Simulation summary

Within ωB97M-V//r²SCAN+rVV10 with a CCSD(T) cluster correction, the reaction O-H* + AlCl3 → O-AlCl2* + HCl (first ligand exchange) on α-cristobalite SiO2(101) terminated by 4.9 non-geminal single silanol groups per nm² (lateral cell area of 1.63 nm²) (remark: not checked against measurements) is found to have an E_ads before reaction (negative = bound) of -1.67 eV, a reaction energy from separated reactants to separated products of -1.37 eV, an E(adsorbed products) − E(separated reactants), before desorption of -1.68 eV and a ΔE_des of the gaseous product of 0.31 eV.